DFT results

silicon-I, F_i, in its lowest form at each charge / HSE06 hybrid DFT / E_f(strained) − E_f(unstrained) for q = +1 at E_F = E_VBM, hydrostatic ΔV/V_0 = -1.5%: 128 meV / E_f(strained) − E_f(unstrained) for q = +1 at E_F = E_VBM, hydrostatic ΔV/V_0 = +1.5%: -124 meV / change in defect formation energy at -2% biaxial strain in the (001) plane, most favorable orientation, charge state +1, Fermi level at the VBM: 306 meV / change in defect formation energy at +2% biaxial strain in the (001) plane, most favorable orientation, charge state +1, Fermi level at the VBM: -42 meV / strain-induced shift in formation energy for the lowest-energy defect orientation, uniaxial stress along [110], -1% strain, q = +1, E_F = E_VBM: 78 meV / strain-induced shift in formation energy for the lowest-energy defect orientation, uniaxial stress along [110], +1% strain, q = +1, E_F = E_VBM: -54 meV
wurtzite AlN (P63mc), Zr on Al's site next to a vacancy of Al, in its lowest form at each charge / HSE06 hybrid DFT (remark: not checked against measurements) / ΔE^f (q = 0, hydrostatic, ΔV/V_0 = -1.5%): 200 meV / ΔE^f (q = 0, hydrostatic, ΔV/V_0 = +1.5%): -208 meV / formation energy at -2% (001) biaxial strain relative to the unstrained crystal, q = 0: 661 meV / formation energy at +2% (001) biaxial strain relative to the unstrained crystal, q = 0: -765 meV / change in defect formation energy at -1% strain under uniaxial stress along [100] for charge state 0, most favorable orientation: 119 meV / change in defect formation energy at +1% strain under uniaxial stress along [100] for charge state 0, most favorable orientation: -141 meV
3C-SiC (F-43m), vacancy of Si, in its lowest form at each charge / HSE06 hybrid DFT (remark: the spin is unsure; not checked against measurements) / ΔE^f (q = 0, hydrostatic, ΔV/V_0 = -1.5%): 73 meV / ΔE^f (q = 0, hydrostatic, ΔV/V_0 = +1.5%): -86 meV / strain-induced change in formation energy of the defect in charge state 0, most favourable orientation, (001) biaxial strain of -2%: 33 meV / strain-induced change in formation energy of the defect in charge state 0, most favourable orientation, (001) biaxial strain of +2%: -239 meV / change in defect formation energy at -1% strain under uniaxial stress along [110] for charge state 0, most favorable orientation: 20 meV / change in defect formation energy at +1% strain under uniaxial stress along [110] for charge state 0, most favorable orientation: -58 meV